Computed values

Calculations on zinc-blende CuO with r²SCAN yield a density of states within about 0.2 eV of the Fermi level of 1.132 states/eV per atom and a mean Fermi velocity of 2.872 10⁵ m/s.
Calculations on rutile TaO2 [P42/mnm] with LDA yield a density of states within about 0.2 eV of the Fermi level of 0.386 states/eV per atom.
Calculations on PtAgCuAl [#47] (+1.6% uniaxial strain along [010]) with optB88-vdW yield a density of states within about 0.2 eV of the Fermi level of 0.364 states/eV per atom, a mean Fermi velocity of 7.396 10⁵ m/s, an energy relative to the unstrained cell of 0.698 meV/atom and a uniaxial stress, positive in tension of 0.907 GPa.
Calculations on Fe4CoPtNi2 [#99] with LDA yield a density of states within about 0.2 eV of the Fermi level of 1.178 states/eV per atom, a spin polarisation near the Fermi level of -74.04 % and a largest spin moment on one atom of 2.786 μB.